DFT results

- As3Ir2Te (P21): r2SCAN mean atomic volume 18.8 Å3/atom
- Mo2O11V2 (P1): r2SCAN+rVV10 mean atomic volume 12.7 Å3/atom